* NbB5O10 [P21/c]: DFT (r2SCAN) number of electrons in occupied 4d states per Nb atom 2.6, mean energy of the filled niobium 4d states measured from the valence band edge -4.43 eV, number of electrons in occupied 2p states per B atom 1.1, mean energy of the filled boron 2p states measured from the valence band edge -4.55 eV, number of electrons in occupied 2p states per O atom 4.8, mean energy of the filled oxygen 2p states measured from the valence band edge -2.88 eV
* CaWN3 [C2/m]: DFT (r2SCAN) number of electrons in occupied 5d states per W atom 3.6, mean energy of the filled tungsten 5d states measured from the valence band edge -4.24 eV, number of electrons in occupied 2p states per N atom 4.1, mean energy of the filled nitrogen 2p states measured from the valence band edge -3.33 eV